## zinc-blende AlP, substitutional As on the Al site (As_Al), neutral
r2SCAN results
onsite force constant Φii of the arsenic atom along any direction: 8.8 eV/Å²

## monoclinic HfO2 (P21/c), As on Hf's site, charge -1
HSE06 results
smallest eigenvalue of the on-site force-constant matrix of As: 18.8 eV/Å²
intermediate principal on-site spring constant k_mid of arsenic: 21.7 eV/Å²
on-site force constant of As along the stiffest direction: 25.6 eV/Å²

## α-Al2O3 (R-3c), As on Al's site, neutral
r2SCAN results
smallest eigenvalue of the on-site force-constant matrix of As: 16.4 eV/Å²
intermediate principal on-site spring constant k_mid of arsenic: 18.7 eV/Å²
on-site force constant of As along the stiffest direction: 18.7 eV/Å²

## diamond cubic Si, As substitutional (As_Si), charge +1
HSE06 results
onsite force constant Φii of the arsenic atom along any direction: 13.0 eV/Å²

## beta-Ga2O3 (C2/m), As on Ga's site, octahedral Ga site, charge +2
HSE06 results
smallest eigenvalue of the on-site force-constant matrix of As: 30.4 eV/Å²
intermediate principal on-site spring constant k_mid of arsenic: 34.3 eV/Å²
on-site force constant of As along the stiffest direction: 36.8 eV/Å²

## rhombohedral ZnInGaO4 (R3m), substitutional As on the Ga site (As_Ga), ordered model, neutral
r2SCAN results
remark: rough, as an atom is too loosely held to be harmonic
smallest eigenvalue of the on-site force-constant matrix of As: 11.8 eV/Å²
intermediate principal on-site spring constant k_mid of arsenic: 14.5 eV/Å²
on-site force constant of As along the stiffest direction: 17.1 eV/Å²

## B4 ZnO, substitutional As on the O site (As_O), neutral, 1 unpaired electron
PBEsol results
remark: sensitive to a small gap between the defect's levels
smallest eigenvalue of the on-site force-constant matrix of As: 9.9 eV/Å²
intermediate principal on-site spring constant k_mid of arsenic: 11.9 eV/Å²
on-site force constant of As along the stiffest direction: 12.8 eV/Å²